DFT results

Q: What does r2SCAN+rVV10 give for InCl3 on α-cristobalite SiO2(101) with 2.4 trimethylsiloxy and 2.4 OH groups per nm² (non-dissociative adsorption, θ = 0.61 nm⁻²) (remark: distant slab atoms move, so it may depend on the cell's size; one of several forms of this termination)?
A: The surface distortion energy is 0.46 eV, the adsorbate strain energy (distortion/interaction analysis) is 0.18 eV, the adsorbate-slab interaction energy, excluding deformation energies is -1.85 eV, the dispersion component of the adsorption energy from the nonlocal correlation functional is -0.57 eV, the change in zero-point vibrational energy on adsorption is 0.03 eV and the highest adsorbate harmonic frequency is 375 1/cm.

Task: estimate the PBEsol ΔSCF on r2SCAN+rVV10 geometries result for a C atom (in C4H12NSi; bonded to 3 H and Si; C-Si 1.91 Å) of reacted SiMe3(NMe2) (split into C4H12NSi (on Mo) and CH3 (on Mo)) on bare Mo(110) (coverage 0.89 per nm²) (remark: not checked against measurements; other products may be lower).
Answer: C 1s BE shift from C attached to 3 H and one Si in TMSDMA vapor, after addition of the adsorbate-free substrate's work function -0.98 eV

Task: estimate the DFT (r2SCAN) result for Co at the [1-100](11-21) STGB in hcp Ru (tilt axis [1-100], boundary plane (11-21)) (solute swapped for a Ru atom 1.9 Å from the plane of the boundary, one per 0.84 nm² of boundary area) (remark: this method missed its lab check).
Answer: segregation energy relative to a substitutional site in bulk Ru (negative = favorable segregation) -0.20 eV

Task: estimate the RPBE//rev-vdW-DF2 result for the reaction Al(CH3)2Cl* → Al(CH3)Cl* + CH3* on Rh(111) (remark: this method puts whole depositions too far uphill).
Answer: ΔE_rxn (species adsorbed separately) -0.25 eV

Task: estimate the HSE06 on r2SCAN geometries result for an O atom (bonded to 1 In, 1 Ga and 1 Zn at 1.85 to 2.12 Å) in amorphous InGaZnO4 (defect-free, quenched sample 3) (remark: such values missed their lab check; a learned potential made the glass).
Answer: C_Q (e²qQ/h) of ¹⁷O 5.23 MHz

Q: What does ωB97M-V//ωB97X-D3(BJ) give for gaseous InMe(SiH3) (name: methyl(silyl)indium)?
A: The RMS radius of the orbital vacated by vertical ionization is 2.1 Å.

Task: estimate the ωB97M-V//ωB97X-D3(BJ) result for gaseous AlF2Br (name: bromodifluoroaluminium).
Answer: E(cation, optimized) − E(cation, neutral geometry) -0.50 eV and ΔE for anion relaxation from the neutral equilibrium structure -0.88 eV

Task: estimate the DFT (r2SCAN) result for an O atom (bonded to 3 In and 1 Ga; to 2 In and 1 Ga without the defect; 2.71 Å from the defect) at interstitial H (charge -1; as H on metal; nearest metals Ga at 1.5 Å, In at 2.3 Å, In at 2.5 Å, In at 3.3 Å and Ga at 3.4 Å) in amorphous InGaO_x (In/Ga = 3/1) (remark: not checked against measurements; a learned potential made the glass; usually not the lowest form at this charge; includes a lasting rearrangement of the glass; without the cell's charged background, about 0.2 eV higher per unit of positive charge; with the core hole its sign may differ).
Answer: initial-state chemical shift of the O 1s binding energy from its mean in the defect-free film -0.56 eV and O 1s BE shift (initial state only, same atom, defective minus pristine) 0.44 eV

Q: What does r2SCAN+rVV10 give for the reaction Si(nPr)Cl3 → SiC3H7Cl* + Cl* + Cl* (in which further bonds part too; Si(nPr)Cl3 = trichloro(propyl)silane) on pristine W(110) (surface cell area 1.13 nm²)?
A: The dTS(Si–Cl) of the bond cleaved in the reaction is 2.09 Å and the lower bound on the magnitude of the imaginary vibrational frequency at the transition state is 137 1/cm.

Task: estimate the r2SCAN+rVV10 result for a slab model of the monoclinic ZrO2 (-101) surface (P21/c, free-standing, 8 cation layers) (equilibrium in-plane lattice, per-area values based on the as-cut area, adsorbate-free) (remark: not checked against measurements).
Answer: surface energy per unit area (mean of both faces) 1.61 J m-2, ΔE_tot w.r.t. the bulk P21/c phase 444.5 meV per cation and absolute electrostatic potential energy difference between the vacuum regions on either side of the slab 0.01 eV

Task: estimate the DFT (r2SCAN) result for nickel grain-boundary diffusion along the CSL Σ5 (310)[001] symmetric tilt boundary in face-centred cubic silver (remark: this method missed its lab check).
Answer: energy of the segregated solute minus that at its most stable site in bulk Ag -0.31 eV

Task: estimate the DFT (r2SCAN) result for the Ga-vacancy pair (Ga(Al)–V(N)) in aluminium nitride (charge state +1) (remark: such values missed their lab check, which had only other elements).
Answer: average change in aluminum 2p binding energy from its perfect-crystal value for 2 atoms 2.4 Å from the defect center (initial-state approximation) 1.16 eV, initial-state Al 2p core-level shift ΔEB with respect to the perfect crystal for the atom at 2.5 Å from the defect centre 1.16 eV, initial-state Al 2p core-level shift ΔEB with respect to the perfect crystal for the atom at 2.9 Å from the defect centre 0.40 eV and initial-state Al 2p core-level shift ΔEB with respect to the perfect crystal for the atom at 3.3 Å from the defect centre 0.37 eV

Task: estimate the DFT-PBEsol result for a monovacancy in aluminium (remark: this method missed its lab check).
Answer: change in defect formation energy at -1.5% volumetric strain under hydrostatic deformation -42 meV, change in defect formation energy at +1.5% volumetric strain under hydrostatic deformation 39 meV, formation energy shift under -2% in-plane biaxial strain on (111) -58 meV, formation energy shift under +2% in-plane biaxial strain on (111) 60 meV, formation energy relative to the unstrained crystal at -1% strain under [100] uniaxial stress -6 meV and formation energy relative to the unstrained crystal at +1% strain under [100] uniaxial stress 11 meV

Task: estimate the rev-vdW-DF2 result for AlH adsorbed on Al/Ni-terminated NiAl(110) (remark: this method missed its lab check).
Answer: formation energy relative to Al(s) and H2(g) -0.43 eV

Q: What does DFT (r2SCAN) give for a single Al adatom on the Al-terminated (111) surface of C15-Al2Sc (bulk-terminated, minimum-surface-energy termination) (remark: not checked against measurements; uses lower magnetic states in which it wasn't relaxed)?
A: The effective energy of formation at 300 °C with respect to the bulk stoichiometric crystal is 0.83 eV.

Q: What does hybrid DFT (HSE06) give for an O vacancy holding two H in amorphous In-Ga-Zn oxide (In:Ga:Zn = 1:1:4) (mean over sites) (remark: a learned potential made the glass; not checked against measurements)?
A: The reaction energy per H for filling the vacancy from H2 gas (negative = favorable), charge state 0 when empty and 0 when filled, Fermi level at the CBM is 0.05 eV and the reaction energy per H for filling the vacancy from H2 gas (negative = favorable), charge state +2 when empty and 0 when filled, Fermi level at the CBM is -0.15 eV.